Calculated properties

Calculations on the gas-phase reaction SiH3Br → SiH3 + Br with PBE0-D3(BJ) yield a Si-Br internuclear distance to the outgoing ligand in the undissociated reactant of 2.217 angstrom, a total Mayer-Wiberg bond order to the leaving ligand of 0.96, a relaxed force constant of the dissociating bond of 234 N/m, a Bader charge of the leaving ligand in the reactant of -0.72 e and an electronic dissociation energy to unrelaxed fragments of 398 kJ mol⁻¹.